Computed values

Cu2Au6Zn (C2/m) | r2SCAN | real part of the dielectric constant at a wavelength of 633 nm: -12 | ε_2 at 633 nm: 5.4
Cu2ZnSi (R3m) | r2SCAN | real part of the dielectric constant at a wavelength of 633 nm: -24 | ε_2 at 633 nm: 23
Al2BiSc5 (I4/mcm) | r2SCAN | real part of the dielectric constant at a wavelength of 633 nm: -2.1 | ε_2 at 633 nm: 15
NbSbSn (Fmmm) | r2SCAN | real part of the dielectric constant at a wavelength of 633 nm: 16 | ε_2 at 633 nm: 23
Ga3U (Pm-3m) | r2SCAN | real part of the dielectric constant at a wavelength of 633 nm: 6.1 | ε_2 at 633 nm: 31
HgO2Pu2 (I4/mmm) | r2SCAN | real part of the dielectric constant at a wavelength of 633 nm: -3.1 | ε_2 at 633 nm: 7.1
La2O6RhZn (R-3) | r2SCAN | real part of the dielectric constant at a wavelength of 633 nm: 6.7 | ε_2 at 633 nm: 1.3
cubic Laves phase Al2Tb | r2SCAN | real part of the dielectric constant at a wavelength of 633 nm: 4.4 | ε_2 at 633 nm: 37
AgGa3Zr3 (C2/m) | r2SCAN | real part of the dielectric constant at a wavelength of 633 nm: -0.47 | ε_2 at 633 nm: 15
Ag2CaGa (Pnma) | r2SCAN | real part of the dielectric constant at a wavelength of 633 nm: -5.9 | ε_2 at 633 nm: 20
Au2Cu6Ge (P2/m) | r2SCAN | real part of the dielectric constant at a wavelength of 633 nm: -15 | ε_2 at 633 nm: 15
Hf6NZr2 (Fm-3m) | r2SCAN | real part of the dielectric constant at a wavelength of 633 nm: -5.4 | ε_2 at 633 nm: 19
As4Au2Ca3Zn2 (P-3m1) | r2SCAN | real part of the dielectric constant at a wavelength of 633 nm: 17 | ε_2 at 633 nm: 4.3
Ir6Rh5V (Immm) | r2SCAN | real part of the dielectric constant at a wavelength of 633 nm: -28 | ε_2 at 633 nm: 42
Sr2IrZn (Amm2) | r2SCAN | real part of the dielectric constant at a wavelength of 633 nm: -2.0 | ε_2 at 633 nm: 14
Cu8La3Zn (P3m1) | r2SCAN | real part of the dielectric constant at a wavelength of 633 nm: -8.8 | ε_2 at 633 nm: 21
GaGeLaZn2 (P4/nmm) | r2SCAN | real part of the dielectric constant at a wavelength of 633 nm: 3.3 | ε_2 at 633 nm: 26
AgBa2Bi4Zn3 (P-4m2) | r²SCAN+rVV10 | real part of the dielectric constant at a wavelength of 633 nm: 7.6 | ε_2 at 633 nm: 20
Al7Rh5Sc6 (P6_3/mcm) | r2SCAN | real part of the dielectric constant at a wavelength of 633 nm: -5.5 | ε_2 at 633 nm: 17
Al7Cu2Sc3 (R-3m) | r2SCAN | real part of the dielectric constant at a wavelength of 633 nm: 0.28 | ε_2 at 633 nm: 28
CuPZr4 (P4/mcc) | r2SCAN | real part of the dielectric constant at a wavelength of 633 nm: -2.7 | ε_2 at 633 nm: 23
Al5HfMg2 (I4/mmm) | r2SCAN | real part of the dielectric constant at a wavelength of 633 nm: -6.2 | ε_2 at 633 nm: 37
Ag5La2Zn12 (R-3m) | r2SCAN | real part of the dielectric constant at a wavelength of 633 nm: -10 | ε_2 at 633 nm: 20
Ni3Sn4 (R-3m) | r2SCAN | real part of the dielectric constant at a wavelength of 633 nm: 2.2 | ε_2 at 633 nm: 22
AgPtSr2 (P2_1/m) | r2SCAN | real part of the dielectric constant at a wavelength of 633 nm: -1.8 | ε_2 at 633 nm: 15
Ag2In3Sr2 (C2/m) | r2SCAN | real part of the dielectric constant at a wavelength of 633 nm: -11 | ε_2 at 633 nm: 16
Ga2IrZn8 (C2/m) | r2SCAN | real part of the dielectric constant at a wavelength of 633 nm: 0.06 | ε_2 at 633 nm: 29
As2Ba3Bi2Pd4 (P-3m1) | r²SCAN+rVV10 | real part of the dielectric constant at a wavelength of 633 nm: 1.6 | ε_2 at 633 nm: 9.6
Ca4RhZn (C2/c) | r2SCAN | real part of the dielectric constant at a wavelength of 633 nm: -8.6 | ε_2 at 633 nm: 9.8
CuNi3Y3 (Cmcm) | r2SCAN | real part of the dielectric constant at a wavelength of 633 nm: -1.4 | ε_2 at 633 nm: 20
La2PtSi (Amm2) | r2SCAN | real part of the dielectric constant at a wavelength of 633 nm: -0.49 | ε_2 at 633 nm: 18
GePdPt14 (Cmmm) | r2SCAN | real part of the dielectric constant at a wavelength of 633 nm: -20 | ε_2 at 633 nm: 19